| Compound | Symmetry | Theory | Reflectance (λ = 450 nm) [%] | Reflectance (λ = 550 nm) [%] | Reflectance (λ = 633 nm) [%] | Reflectance (λ = 650 nm) [%] |
|---|---|---|---|---|---|---|
| Cu₄Au₃Ga₄ | P1 | DFT (r2SCAN) | 60 | 75 | 82 | 83 |
| GdCuSi | P6₃/mmc | DFT (r2SCAN) | 32 | 37 | 56 | 58 |